{"compound": "C2H4 adsorbed on the Al-terminated NiAl(100) surface", "method": "rev-vdW-DF2", "minimum bond length from adsorbed-species carbon to surface aluminum [angstrom]": 2.02, "C–H bond distance in the adsorbate [angstrom]": 1.10, "carbon–carbon bond length in the adsorbate [angstrom]": 1.55}
{"compound": "CH3C(CH2)CH3* on Al/Cu-terminated η2-CuAl(001), Miller indices in the b < c < a setting", "method": "rev-vdW-DF2", "minimum bond length from adsorbed-species carbon to surface aluminum [angstrom]": 2.02, "max. C-C bond length (adsorbate) [angstrom]": 1.54}